{"compound": "Bi2LaInO6", "space_group": "R3", "method": "MACE-MPA-0+D3(BJ) (machine-learned potential)", "ΔEf [eV/atom]": -2.06}
{"compound": "BaZrHf2O7", "space_group": "C2", "method": "hybrid DFT (HSE06)", "ΔEf [eV/atom]": -3.47}
{"compound": "Fe4Pt3Ag2", "space_group": "C2/m", "method": "DFT (PBEsol)", "ΔEf [eV/atom]": 0.06}
{"compound": "Zn2Ge2Sb3P", "space_group": "C2", "method": "r²SCAN-L", "remark": "doubtful: it includes the strain energy of another functional's geometry", "ΔEf [eV/atom]": -0.08}
{"compound": "TaW3Se5Te3", "space_group": "P3m1", "method": "TM", "remark": "doubtful: it includes the strain energy of another functional's geometry", "ΔEf [eV/atom]": -0.25}
{"compound": "Ta3Sc2S6", "space_group": "R32", "method": "DFT (r2SCAN)", "ΔEf [eV/atom]": -1.41}
{"compound": "GaBPAs", "space_group": "R3m", "method": "optB88-vdW", "ΔEf [eV/atom]": -0.14}
{"compound": "Ta5VRhNi", "space_group": "Pmm2", "method": "AM05", "remark": "doubtful: it includes the strain energy of another functional's geometry", "ΔEf [eV/atom]": -0.18}
{"compound": "TaNb2SiC4", "space_group": "P3m1", "system": "P3m1 order with 10% unlike pairs", "method": "BEEF-vdW", "remark": "doubtful: it includes the strain energy of another functional's geometry", "ΔEf [eV/atom]": 0.05}
{"compound": "beta-NiMn", "method": "RPA@PBEsol", "remark": "doubtful: it includes the strain energy of another functional's geometry", "ΔEf [eV/atom]": -0.16}
{"compound": "ScNiO3", "space_group": "R3c", "method": "DFT (PBEsol)", "ΔEf [eV/atom]": -2.19}
{"compound": "ZrFeH", "space_group": "Pmma", "method": "DFT (r2SCAN)", "ΔEf [eV/atom]": -0.23}
{"compound": "TlSb2Se", "space_group": "P-1", "method": "DFT-LDA", "remark": "doubtful: it includes the strain energy of another functional's geometry", "ΔEf [eV/atom]": 0.00}
{"compound": "Sr2Ta2O7", "space_group": "C2/m", "method": "DFT (r2SCAN)", "ΔEf [eV/atom]": -3.25}
{"compound": "AgSnBi", "space_group": "Cm", "method": "hybrid DFT (HSE06)", "remark": "doubtful: it includes the strain energy of another functional's geometry", "ΔEf [eV/atom]": 0.09}
{"compound": "Sc4BiSe3", "space_group": "Pmmm", "method": "hybrid DFT (HSE06)", "remark": "doubtful: it includes the strain energy of another functional's geometry", "ΔEf [eV/atom]": -1.48}
{"compound": "Pb2BiInS5", "space_group": "Cmc21", "method": "GAM", "remark": "doubtful: it includes the strain energy of another functional's geometry", "ΔEf [eV/atom]": -0.36}
{"compound": "KLaI4", "space_group": "P4/mmm", "method": "DFT (PBEsol)", "ΔEf [eV/atom]": -1.65}
{"compound": "CuIn3", "space_group": "P63/mmc", "method": "PET-MAD-S 1.6 (machine-learned potential)", "ΔEf [eV/atom]": 0.16}
{"compound": "Cs2SiAsP", "space_group": "Ima2", "method": "AM05", "remark": "doubtful: it includes the strain energy of another functional's geometry", "ΔEf [eV/atom]": -0.48}
{"compound": "Ba3SiSe", "space_group": "Imma", "method": "MACE-MPA-0+D3(BJ) (machine-learned potential)", "ΔEf [eV/atom]": -0.84}
{"compound": "LaYSi2O7", "space_group": "C2/m", "system": "C2 order with 67% unlike pairs", "method": "hybrid DFT (HSE06)", "ΔEf [eV/atom]": -3.41}
{"compound": "UIr6Ge6", "space_group": "P6/mmm", "method": "rVV10", "remark": "not the ground state", "ΔEf [eV/atom]": -0.17}
{"compound": "InAl5P6", "space_group": "C222", "method": "PET-MAD-S 1.6+D3(BJ) (machine-learned potential)", "ΔEf [eV/atom]": -0.65}